| formula | symmetry | case | method | remark | result |
|---|---|---|---|---|---|
| C_N substitutional defect at the 180° DW on (10-10) in wz-AlN | - | zigzag inversion domain boundary IDB*, -2% biaxial strain in the basal plane, charge state -1, one defect per 92 Å² of wall area, wall kept planar as it moves | r²SCAN+rVV10 | not checked against measurements | total barrier to moving the same area of domain wall with no defect present 3.814 eV |
| amorphous oxide with a metal composition of In:Ga:Zn = 3:1:2 | - | In atom (bonded to 6 O; 3.58 Å from the defect) at an O vacancy holding two H (charge +2; as one H on metal and a hydroxyl; the missing O was bonded to 1 In, 1 Ga and 2 Zn; nearest metals Zn at 1.7 Å, Ga at 2.0 Å, Zn at 2.1 Å, In at 3.0 Å and Ga at 3.4 Å) | LAK on r²SCAN geometries | such values missed their lab check, which had only other elements; a learned potential made the glass; includes a lasting rearrangement of the glass; the sign means little, as η is near 1 | ¹¹⁵In C_Q 304 MHz |
| GeSi3 | P-4m2 | Hf_Si defect, ordered alloy, Wyckoff position 2g with 2 Si and 2 Ge neighbors at an average distance of 2.38 Å, chemical potentials of the pure elements | hybrid DFT (HSE06) | a hybrid suits this metal reservoir poorly; not checked against measurements | formation energy with the Fermi level at midgap 2.30 eV; thermodynamically stable charge state at EF = E_VBM + Eg/2 0.00 e; defect formation energy of the 0 charge state for EF at the valence band edge 2.30 eV |
| amorphous In-Ga-Zn oxide (In:Ga:Zn = 2:3:1) | - | O atom (bonded to 2 Ga and 2 Zn; 3.18 Å from the defect) at an O vacancy (charge 0; the missing O was bonded to 1 In and 2 Ga; nearest metals In at 1.4 Å, Ga at 2.0 Å, Ga at 2.5 Å, Zn at 3.5 Å and Ga at 3.5 Å) | DFT (r2SCAN) | such values missed their lab check; a learned potential made the glass | C_Q(¹⁷O) -2.35 MHz; quadrupole asymmetry parameter η 0.66 |